First-principles data

Crystal & Case & Theory & Remark & log10 of the net rate per site in s⁻¹ at 150 °C, ignoring competing reactions & log10 of the net rate per site in s⁻¹ at 250 °C, ignoring competing reactions & log10 of the net rate per site in s⁻¹ at 350 °C, ignoring competing reactions \\
\hline
amorphous SiO2 with 4.1 OH per nm² & reaction O-H* + Ru(chd)(CO)3 → O-Ru(CO)3(chd·H)* (Ru(chd)(CO)3 = tricarbonyl(1,3-cyclohexadiene)ruthenium) at a full inhibitor layer of acetic acid (bound by AcOH + OH* → C2H3O2* + H2O; 3.4 per nm²), 1.45 nm² cell, gas at 10 Pa & transition-state theory on ωB97M-V//r2SCAN+rVV10 & not checked against measurements; one patch of a glass that a learned potential made; the product can fall back, so it assumes a further step that takes 1 s; the slab has a lower form; with estimated vibrations & -31.7 & -28.0 & -25.9 \\